Computed values

* monoclinic titanium monoxide: r2SCAN+U √⟨u²⟩ per Cartesian component for Ti at 0 K 0.039 Å, √⟨u²⟩ per Cartesian component for O at 0 K 0.052 Å
* TaPd<sub>2</sub> [Immm]: DFT (r2SCAN) √⟨u²⟩ per Cartesian component for Ta at 0 K 0.030 Å, √⟨u²⟩ per Cartesian component for Pd at 0 K 0.035 Å
* α-B2O3 [P3121]: DFT (r2SCAN) √⟨u²⟩ per Cartesian component for B at 0 K 0.054 Å, √⟨u²⟩ per Cartesian component for O at 0 K 0.057 Å
* Sr<sub>2</sub>(CN<sub>2</sub>)Cl<sub>2</sub> [C2/m]: DFT (r2SCAN) √⟨u²⟩ per Cartesian component for Sr at 0 K 0.044 Å, √⟨u²⟩ per Cartesian component for C at 0 K 0.059 Å, √⟨u²⟩ per Cartesian component for N at 0 K 0.064 Å, √⟨u²⟩ per Cartesian component for Cl at 0 K 0.060 Å
* NaTl<sub>3</sub>Cu<sub>4</sub>Te<sub>2</sub>O<sub>12</sub> [C2/m]: DFT (r2SCAN) √⟨u²⟩ per Cartesian component for Na at 0 K 0.066 Å, √⟨u²⟩ per Cartesian component for Tl at 0 K 0.048 Å, √⟨u²⟩ per Cartesian component for Cu at 0 K 0.043 Å, √⟨u²⟩ per Cartesian component for Te at 0 K 0.031 Å, √⟨u²⟩ per Cartesian component for O at 0 K 0.058 Å
* Ba<sub>2</sub>NdAlO<sub>5</sub> [P2<sub>1</sub>]: DFT (r2SCAN) √⟨u²⟩ per Cartesian component for Ba at 0 K 0.040 Å, √⟨u²⟩ per Cartesian component for Nd at 0 K 0.033 Å, √⟨u²⟩ per Cartesian component for Al at 0 K 0.044 Å, √⟨u²⟩ per Cartesian component for O at 0 K 0.066 Å
* Rh<sub>2</sub>Sn [Pnma]: DFT (r2SCAN) √⟨u²⟩ per Cartesian component for Rh at 0 K 0.036 Å, √⟨u²⟩ per Cartesian component for Sn at 0 K 0.034 Å
* hexagonal GST [P-3m1]: r2SCAN+rVV10 √⟨u²⟩ per Cartesian component for Ge at 0 K 0.050 Å, √⟨u²⟩ per Cartesian component for Sb at 0 K 0.044 Å, √⟨u²⟩ per Cartesian component for Te at 0 K 0.042 Å
* SiN<sub>2</sub> [Pa-3]: DFT (r2SCAN) √⟨u²⟩ per Cartesian component for Si at 0 K 0.036 Å, √⟨u²⟩ per Cartesian component for N at 0 K 0.042 Å
* K<sub>6</sub>Pb<sub>2</sub>O<sub>5</sub> [P-1]: DFT (r2SCAN) √⟨u²⟩ per Cartesian component for K at 0 K 0.063 Å, √⟨u²⟩ per Cartesian component for Pb at 0 K 0.037 Å, √⟨u²⟩ per Cartesian component for O at 0 K 0.067 Å
* Ba<sub>3</sub>Nb<sub>16</sub>O<sub>23</sub> [Cmmm]: DFT (r2SCAN) √⟨u²⟩ per Cartesian component for Ba at 0 K 0.037 Å, √⟨u²⟩ per Cartesian component for Nb at 0 K 0.031 Å, √⟨u²⟩ per Cartesian component for O at 0 K 0.053 Å
* Ba<sub>2</sub>YWO<sub>6</sub> [P4<sub>2</sub>/m]: r2SCAN+U √⟨u²⟩ per Cartesian component for Ba at 0 K 0.038 Å, √⟨u²⟩ per Cartesian component for Y at 0 K 0.033 Å, √⟨u²⟩ per Cartesian component for W at 0 K 0.026 Å, √⟨u²⟩ per Cartesian component for O at 0 K 0.064 Å